Calculated properties

Ca1 Mn1 O6 Si2 in R-3 (uniaxial ε_[11-20] = -3%, ε⊥ = 0) was studied in DFT (PBEsol), where its lowest zone-center optical phonon frequency (negative if imaginary) equals 84.94 cm⁻¹.